Task: estimate the r2SCAN result for RuNiAl$_{2}$ (P4/mmm).
Answer: lowest zone-center optical phonon frequency (negative if imaginary) 169.5 cm^-1

Task: estimate the SevenNet-l3i5 (machine-learned potential) result for CaCdGeP2 (P63mc) (+2% uniaxial strain along [11-20], other dimensions held).
Answer: lowest zone-center optical phonon frequency (negative if imaginary) 22.98 cm^-1